First-principles data

With r2SCAN with HSE06 band edges, we obtain for the Cr interstitial (Cr_i) in AlGa3P4 [P-43m] (chemically ordered alloy) (remark: a lower state may be missing; a charge may not be stable) a highest stable charge of 2 e. With r2SCAN+rVV10 on rescaled r2SCAN geometries, we obtain for the V_Si–Ar complex in IrSi [Pnma] (Ar adjacent to 6 Ir and 2 Si) (remark: not checked against measurements; the small cell strains the interstitial, raising its energy) a binding energy of interstitial Ar to the vacancy (positive if they attract, without zero-point energy) of 3.50 eV and a binding energy of interstitial Ar to the vacancy (positive if they attract, with zero-point energy from r2SCAN) of 3.50 eV. Calculations on the reaction TaF5* → TaF4* + F* on Al-terminated Al3Ta(110) precovered with 17.9 Ta per nm² (1.4 nm² cell) with RPBE//rev-vdW-DF2 yield an energy of the transition state relative to the gas-phase reactant of -2.82 eV and an energy of the transition state less that on the clean surface, both relative to the gas of -2.01 eV. Calculations on a Ga atom (neighbours O at 1.85, 1.89 and 1.94 Å; H at 1.58 Å; nearest metal In at 3.22 Å; 1.58 Å from the defect) at an O vacancy holding one H (charge +1; as H on metal; the missing O was bonded to 1 In and 2 Ga; nearest metals Ga at 1.9 Å, Ga at 2.5 Å, In at 2.6 Å, In at 2.9 Å and Ga at 3.6 Å) in amorphous In-Ga oxide (In:Ga = 2:1) with r2SCAN (remark: not checked against measurements; a learned potential made the glass; without the cell's charged background, about 0.2 eV higher per unit of positive charge; with the core hole its sign may differ) yield an initial-state Ga 1s binding-energy shift (relative to its element's mean in the defect-free film) of 0.29 eV and an initial-state Ga 1s binding-energy shift (relative to the same atom without the defect) of 0.11 eV. Calculations on initially bare Ru(10-10), after adsorbing 2.2 S per nm² (0.92 nm² cell) with RPBE//r2SCAN+rVV10 (remark: r2SCAN+rVV10 missed its lab check on level shifts; r2SCAN+rVV10's magnetism here may be an artefact) yield a work function of 4.61 eV and a change in work function from the unmodified surface of 0.04 eV. With r2SCAN, we obtain for As on N's site next to Ca on Ga's site in wurtzite GaN [P63mc] (charge +3) (remark: such values missed their lab check, which had only other elements) an initial-state Ga 2p binding-energy shift from the perfect crystal (one atom 3.0 Å from the defect's centre) of 1.54 eV, an initial-state Ga 2p binding-energy shift from the perfect crystal (one atom 3.1 Å from the defect's centre) of 1.47 eV, an initial-state Ga 2p binding-energy shift from the perfect crystal (one atom 3.3 Å from the defect's centre) of 1.01 eV, an initial-state Ga 2p binding-energy shift from the perfect crystal (one atom 3.5 Å from the defect's centre, the 3rd highest in value of 3 sorts there) of 1.12 eV, an initial-state Ga 2p binding-energy shift from the perfect crystal (one atom 3.5 Å from the defect's centre, the 2nd highest in value of 3 sorts there) of 1.36 eV and an initial-state Ga 2p binding-energy shift from the perfect crystal (one atom 3.5 Å from the defect's centre, the highest in value of 3 sorts there) of 1.75 eV. With PBE0-D3(BJ)/SMD//B3LYP-D4, we obtain for the breaking of the Ta-O bond in a cluster model of Ta2O5, TaO(OH)2-OTaO(OH)2, by aqueous H2O2 along a pathway that preserves the latter's O-O bond (3 additional explicit waters, etchant concentration 1 mol/L, via initial coordination of the entering group to the metal) (remark: this method missed its lab check; includes the metal's uptake of water; the metal may hold too few waters; forms with a further bridge, which can be much lower, were left out) a Gibbs energy of the fourth transition state relative to the separated reactants (Ta-O breaks and H transfer, 25 °C) of -29.1 kJ/mol. With HSE06 on r2SCAN geometries, we obtain for an In atom (bonded to 5 O; 3.04 Å from the defect) at an O vacancy (charge +2; the missing O was bonded to 2 In and 1 Zn; nearest metals Zn at 2.4 Å, Zn at 2.6 Å, In at 2.7 Å, In at 3.0 Å and In at 3.1 Å) in amorphous In-Ga-Zn oxide (In:Ga:Zn = 2:1:3) (remark: such values missed their lab check, which had only other elements; a learned potential made the glass) a quadrupole coupling C_Q of ¹¹⁵In of -192 MHz. With PBE0-D3(BJ) on r2SCAN+rVV10 geometries, we obtain for the reaction Zr-O + NH3 → Zr-NH2 + H-O of one molecule with one Zr-O bond in Zr2Al2O7 glass (at one representative 2.02 Å Zr–O bond, attacked Zr coordinated by 7 O, leaving O by 1 Al and 2 Zr at 106° and 121° to that bond) (remark: the same calculation in r2SCAN+rVV10 missed its lab check on reaction energies; a learned potential made the glass; other bonds change too; the search is unsure in glasses with a metal; the attacked bond doesn't fully break; includes a lasting rearrangement of the glass) a reaction energy (from the free gas and the empty glass, negative if favourable) of 1.77 eV. Calculations on the dissociation of Nb(CH3)3Cl2* into Nb(CH2)(CH3)2Cl2* and H* on the Si-terminated NbSi2(10-12) surface precovered with 13.7 Si atoms/nm² (1.53 nm² of surface per periodic cell) with optB88-vdW//rev-vdW-DF2 (remark: the same calculation in rev-vdW-DF2 missed its lab check on clean surfaces' barriers; the layer has a lower arrangement that the search missed; it binds differently on the clean surface) yield an energy of the transition state less that on the clean surface, both relative to the gas of 1.31 eV. Calculations on the etch step (*Si)(*SiF)2SiF + NH3(g) → (*Si)(*SiF)2Si(NH2) + HF(g) (NH3 replacing F) on F/Si(110) at a coverage of one F on every top-layer Si atom (computational cell spanning 1.25 nm² in the surface plane) with transition-state theory on rev-vdW-DF2//r2SCAN+rVV10 (remark: r2SCAN+rVV10 missed its lab check on barriers; the products lie above the transition state) yield a log10 of the rate of crossing the barrier in s⁻¹ (from the gas at 1 Torr, per free site, 25 °C) of -2.1, a log10 of the rate of crossing the barrier in s⁻¹ (from the gas at 1 Torr, per free site, 250 °C) of -0.4, a log10 of the rate of crossing the barrier in s⁻¹ (from the gas at 1 Torr, per free site, 600 °C) of 0.6, a log10 of the rate constant of crossing the barrier in s⁻¹ (from the adsorbed state, 25 °C) of -1.6, a log10 of the rate constant of crossing the barrier in s⁻¹ (from the adsorbed state, 250 °C) of 4.4 and a log10 of the rate constant of crossing the barrier in s⁻¹ (from the adsorbed state, 600 °C) of 7.6. With optB88-vdW//rev-vdW-DF2, we obtain for the SiFCH3 adsorbate on the Si termination of HfSi(210) (axis convention b < c < a) (remark: the same calculation in rev-vdW-DF2 missed its lab check) a formation energy (against CH4(g), SiH4(g), HF(g) and H2(g)) of -1.66 eV. With r2SCAN ΔSCF on r2SCAN+rVV10 geometries, we obtain for a surface O atom (bonded to 3 Zr, and to Hf of the adsorbate; 0.8 Å below the adsorbate-free surface's top heavy atom) beside intact adsorbed HfCp(NMe2)3 on hydroxylated monoclinic ZrO2(-111) surface (4.5 bridging OH/nm²) (θ = 0.75 nm⁻²) (remark: its lab check passed, but had no case like this; partly dissociated, with a bond stretched by over 18%; at best metastable, as a reacted form is lower; a bond of the surface opens) a core-level O 1s binding energy (from the vacuum level of the adsorbate-free surface, calibrated to one measured line) of 534.43 eV, a core-level O 1s binding-energy shift (relative to the substrate's own line) of -0.23 eV, an initial-state part of the O 1s shift (relative to the substrate's own line) of -0.10 eV and a final-state (screening) part of the O 1s shift (relative to the substrate's own line) of -0.13 eV. With r2SCAN with HSE06 band edges, we obtain for interstitial Ti in cubic La2O3 [Ia-3] (in the growth that favours it most, with chemical potentials relative to the elements of -0.03 eV for Ti) (remark: a lower state may be missing; not checked against measurements) a formation energy with Fermi level at valence band top (charge +3) of -8.85 eV, a formation energy with Fermi level at valence band top (charge +2) of -5.46 eV, a formation energy with Fermi level at valence band top (charge +1) of -1.70 eV and a formation energy with Fermi level at valence band top (charge 0) of 2.67 eV. Calculations on the band of the bend of OH bonded to two Hf (mixed with the motion of the slab's own bonds; the 5th highest in wavenumber of 5 such; one mode per cell) at the reacting site before the step O-H* + RuCp2 → O-Ru(C5H5)* + CpH on hydroxylated monoclinic HfO2(-111), with 2.3 terminal OH and 2.3 bridging OH per nm² (1.3 nm² cell) with rev-vdW-DF2 (remark: not checked against measurements) yield an infrared intensity (per cell, field normal to the surface) of 21 km/mol. With rev-vdW-DF2, we obtain for the band of the antisymmetric N-H stretch of NH2 bonded to Mo (mixed with the antisymmetric N-H stretch of weakly hydrogen-bonded NH2 bonded to Si; one mode per cell) at the reacting site after the step N-MoF5* + NH3 → N-MoF4(NH2)* + HF (earlier: MoF6 binds at N-H and loses F as HF; one surface proton had also moved) on (0001) face of beta-Si3N4 carrying 6.0 NH2 sites and 6.0 NH sites per nm² (cell covering 1.5 square nanometres) (remark: such values missed their lab check in r2SCAN+rVV10; the product may have lower forms) a harmonic wavenumber of 3507 cm-1. Calculations on O_i near the a-HfO2/a-Al2O3 interface (charge-dependent bonding (+2: 2 Al + 1 Hf, -2: 3 Al), 1.7 Å within a-Al2O3 from interface 1) with HSE06 (remark: one site in one model; the defect moves or rebonds away from this site; its depth differs with its charge) yield a net spin moment (charge state +1) of 1 μB, a length of the O atom's shortest bond, to Al (charge state +1) of 1.809 Å, an intrinsic atomic orbital (IAO) charge of the O atom (charge state +1) of -0.83 e and a largest Hirshfeld spin of one atom, on O (charge state +1) of 0.47 μB. With LAK on r2SCAN geometries, we obtain for an In atom (bonded to 5 O at 2.08 to 2.22 Å) in amorphous In-Ga-Zn oxide (In:Ga:Zn = 1:1:4) (defect-free, quenched sample 5) (remark: such values missed their lab check, which had only other elements; a learned potential made the glass) a quadrupole coupling C_Q of ¹¹⁵In of -204 MHz. With r2SCAN molecular dynamics, we obtain for one impact of a neutral 25 eV Kr atom on restructured form of amorphous SiO2 with F (normal incidence, aimed 0.1 Å from the highest Si atom, on a line passing 0.89 Å from an F 0.8 Å above the top and 0.10 Å from an Si 0.4 Å below the top, slab at 0 K, depths below the host's highest atom, negative above it) (remark: the total energy wasn't well conserved; one trajectory, not a mean; a learned potential made the glass) a gain in potential energy (at 1.3 fs) of -0.01 eV, a gain in potential energy (at 9.8 fs) of 0.11 eV, a gain in potential energy (at 18.5 fs) of 1.38 eV, a gain in potential energy (at 27.7 fs) of 4.76 eV, a gain in potential energy (at 39.6 fs) of 5.55 eV and a gain in potential energy (at 50.5 fs) of 11.05 eV. With HSE06 on r2SCAN geometries, we obtain for a Zn atom (bonded to 4 O; 3.75 Å from the defect) at an O vacancy holding one H (charge +1; as H on metal; the missing O was bonded to 1 Ga and 2 Zn; nearest metals Ga at 1.7 Å, Zn at 1.9 Å, Zn at 3.3 Å, Zn at 3.3 Å and Ga at 3.3 Å) in amorphous Ga-Zn oxide (Ga:Zn = 1:2) (remark: such values missed their lab check; a learned potential made the glass) a quadrupole coupling C_Q of ⁶⁷Zn of 30.3 MHz. With r2SCAN on HSE06 geometries, we obtain for Be on B's site next to Be on B's site in h-BN [P63/mmc] (at the measured lattice, charge 0, spin 1, about C1 symmetry) a net spin on all the B atoms of -0.03 electrons, a net spin on all the Be atoms of 0.02 electrons and a net spin on all the N atoms of 2.01 electrons. With CCSD(T)//ωB97X-D3(BJ), we obtain for the bimolecular gas-phase abstraction step Cl + Zn(CH3)2 → Zn(CH2)(CH3) + HCl a reaction enthalpy at 298 K of -8.3 kJ/mol. Calculations on Si_ads on the Si/W-terminated (110) surface of WSi2 (C11b) (without surface reconstruction) with PBEsol (remark: not checked against measurements; this ideal face wouldn't be stable in equilibrium; may not be converged with the cell's size) yield an effective formation energy (against the bulk, stoichiometric crystal at 300 °C) of -0.28 eV. With HSE06 on r2SCAN geometries, we obtain for an O atom (bonded to 1 In, 1 Ga and 2 Zn; 3.92 Å from the defect) at an O vacancy holding two H (charge 0; as two H on metals; the missing O was bonded to 2 Ga and 2 Zn; nearest metals Zn at 1.9 Å, Ga at 2.0 Å, Ga at 2.1 Å, Zn at 2.4 Å and Zn at 3.4 Å) in a-InGaZnO (In:Ga:Zn = 1:3:2) (remark: such values missed their lab check; a learned potential made the glass) a quadrupole coupling C_Q of ¹⁷O of 4.29 MHz.